{"compound": "LiNdTiO4", "space_group": "P4/nmm", "system": "at 300 K", "method": "r2SCAN", "50% quantile of the κL-weighted phonon frequency distribution [cm⁻¹]": 67, "90% quantile of the κL-weighted phonon frequency distribution [cm⁻¹]": 362}
{"compound": "Ba4O3", "space_group": "P-43m", "system": "at a temperature of 300 K", "method": "r2SCAN+rVV10", "50% quantile of the κL-weighted phonon frequency distribution [cm⁻¹]": 39, "90% quantile of the κL-weighted phonon frequency distribution [cm⁻¹]": 78}
{"compound": "Al2MgSe4", "space_group": "I-42m", "system": "at a temperature of 300 K", "method": "r2SCAN+rVV10", "50% quantile of the κL-weighted phonon frequency distribution [cm⁻¹]": 53, "90% quantile of the κL-weighted phonon frequency distribution [cm⁻¹]": 108}
{"compound": "sibirskite (BCaHO3)", "system": "at a temperature of 300 K", "method": "r2SCAN", "50% quantile of the κL-weighted phonon frequency distribution [cm⁻¹]": 79, "90% quantile of the κL-weighted phonon frequency distribution [cm⁻¹]": 208}
{"compound": "AlO6Y3", "space_group": "R-3", "system": "at a temperature of 600 K", "method": "r2SCAN", "50% quantile of the κL-weighted phonon frequency distribution [cm⁻¹]": 73, "90% quantile of the κL-weighted phonon frequency distribution [cm⁻¹]": 185}
{"compound": "monoclinic vanadium(IV) oxide", "space_group": "P21/c", "system": "at a temperature of 300 K", "method": "r2SCAN+U", "50% quantile of the κL-weighted phonon frequency distribution [cm⁻¹]": 128, "90% quantile of the κL-weighted phonon frequency distribution [cm⁻¹]": 309}
{"compound": "BaMgPSbSr", "space_group": "Cmc21", "system": "at a temperature of 600 K", "method": "r2SCAN+rVV10", "50% quantile of the κL-weighted phonon frequency distribution [cm⁻¹]": 40, "90% quantile of the κL-weighted phonon frequency distribution [cm⁻¹]": 127}
{"compound": "Li4GeO4", "space_group": "Cmcm", "system": "at 300 K", "method": "r2SCAN", "50% quantile of the κL-weighted phonon frequency distribution [cm⁻¹]": 85, "90% quantile of the κL-weighted phonon frequency distribution [cm⁻¹]": 238}
{"compound": "BaCuNd2O5", "space_group": "P4/mbm", "system": "at a temperature of 300 K", "method": "r2SCAN", "50% quantile of the κL-weighted phonon frequency distribution [cm⁻¹]": 62, "90% quantile of the κL-weighted phonon frequency distribution [cm⁻¹]": 246}
{"compound": "BaLa2O5Zn", "space_group": "I4/mcm", "system": "at a temperature of 300 K", "method": "r2SCAN", "50% quantile of the κL-weighted phonon frequency distribution [cm⁻¹]": 52, "90% quantile of the κL-weighted phonon frequency distribution [cm⁻¹]": 223}
{"compound": "GeMg2Se4", "space_group": "I-42m", "system": "at a temperature of 600 K", "method": "r2SCAN+rVV10", "50% quantile of the κL-weighted phonon frequency distribution [cm⁻¹]": 37, "90% quantile of the κL-weighted phonon frequency distribution [cm⁻¹]": 109}
{"compound": "Ba2YbBiO6", "space_group": "R-3", "system": "at 300 K", "method": "r2SCAN", "50% quantile of the κL-weighted phonon frequency distribution [cm⁻¹]": 85, "90% quantile of the κL-weighted phonon frequency distribution [cm⁻¹]": 240}